Simulation summary

transition-state theory on r2SCAN+rVV10 run on clean Si(001)-(2×1) with rebonded SB steps, reaction SiHCl3(g) → SiCl3* + H* (dissociative adsorption) at two neighbouring rebonded atoms at a step's foot (bare Si and bare Si), surface supercell of 4.73 nm² (remark: this method missed its lab check on barriers; a structure isn't fully relaxed; the steps were kept buckled, though a level form with spins is lower in some methods) finished: log10(k/s⁻¹) from the adsorbed state at 800 °C = 11.8, log10(k/s⁻¹) from the adsorbed state at 1000 °C = 11.9
r2SCAN on r2SCAN+rVV10 geometries run on hydroxylated α-Al2O3(0001), with 15.3 bridging OH per nm², intact adsorbed WF6, coverage 0.73 per nm² (remark: a bond of the surface opens) finished: ΔE_vac relative to the adsorbate-free surface = 1.41 eV